DFT results

We ran PBEsol+SOC on the (10-10) surface of Li3SmBi2 (P-3m1) (8.1 Å film) and found that its density of electronic states g(E) within roughly 0.2 eV on either side of the Fermi level is 1.892 states/eV per atom, its largest on-site spin moment is 5.415 Bohr magnetons and its largest orbital moment magnitude on any atom is 2.022 Bohr magnetons.
When the (100) face of BaPt4Si4 (I4/m) (4.2 Å thick) is calculated with r2SCAN, the density of electronic states g(E) within roughly 0.2 eV on either side of the Fermi level is 0.532 states/eV per atom.
When the (110) surface of RhCoZnSn (F-43m) (4.3 Å film) is calculated with PBEsol, the density of electronic states g(E) within roughly 0.2 eV on either side of the Fermi level is 1.163 states/eV per atom, the DOS spin polarization near EF is -60.07 % and the largest on-site spin moment is 0.998 Bohr magnetons.
When Au5In (P2/m) is calculated with WC, the density of electronic states g(E) within roughly 0.2 eV on either side of the Fermi level is 0.286 states/eV per atom.
We ran HSEsol on the (001) face of Ge4Ir (Ccce) (11.4 Å thick) and found that its density of electronic states g(E) within roughly 0.2 eV on either side of the Fermi level is 0.339 states/eV per atom.
We ran HISS on the (311) face of Rh3Sc (Pm-3m) (7.0 Å thick) and found that its density of electronic states g(E) within roughly 0.2 eV on either side of the Fermi level is 0.547 states/eV per atom.
We ran r2SCAN+D3(BJ) on AlPtRuTi (P4mm) and found that its density of electronic states g(E) within roughly 0.2 eV on either side of the Fermi level is 0.459 states/eV per atom and its mean Fermi speed is 3.621 10⁵ m/s.
We ran r2SCAN on a thin film exposing the (100) face of HfO8TiV2 (~10 Å thick, indexed on the ordered crystal's axes, outermost O replaced by Se) and found that its density of electronic states g(E) within roughly 0.2 eV on either side of the Fermi level is 0.348 states/eV per atom, its DOS spin polarization near EF is 84.08 % and its largest on-site spin moment is 1.382 Bohr magnetons.
When the (110) face of HfNbSi6Ti (Imm2) (9.1 Å thick) is calculated with r2SCAN, the density of electronic states g(E) within roughly 0.2 eV on either side of the Fermi level is 0.476 states/eV per atom.
When the (110) face of AgInLa4 (P4/mmm) (11.1 Å thick) is calculated with r2SCAN, the density of electronic states g(E) within roughly 0.2 eV on either side of the Fermi level is 1.148 states/eV per atom.
We ran HISS on the (0001) face of Ni3Sn-type Pt3U (5.0 Å thick) and found that its density of electronic states g(E) within roughly 0.2 eV on either side of the Fermi level is 0.373 states/eV per atom, its DOS spin polarization near EF is 4.51 % and its largest on-site spin moment is 1.938 Bohr magnetons.
We ran PBEsol on the (100) surface of ZrSbSe (Immm) (5.6 Å film) (remark: doubtful) and found that its density of electronic states g(E) within roughly 0.2 eV on either side of the Fermi level is 0.429 states/eV per atom.
When the (010) face of Fe6Ni5Pd (Cmmm) (15.9 Å thick) is calculated with r2SCAN, the density of electronic states g(E) within roughly 0.2 eV on either side of the Fermi level is 0.667 states/eV per atom, the DOS spin polarization near EF is -62.57 % and the largest on-site spin moment is 3.268 Bohr magnetons.
We ran optPBE-vdW on the (11-20) face of CGaNb2 MAX phase (6.2 Å thick) (remark: doubtful) and found that its density of electronic states g(E) within roughly 0.2 eV on either side of the Fermi level is 0.676 states/eV per atom.
When the (100) face of Ag7Al (I4/mmm) (8.1 Å thick) is calculated with LDA, the density of electronic states g(E) within roughly 0.2 eV on either side of the Fermi level is 0.353 states/eV per atom.
When Ba2GaSe (Cmcm) is calculated with PBEsol, the density of electronic states g(E) within roughly 0.2 eV on either side of the Fermi level is 0.773 states/eV per atom.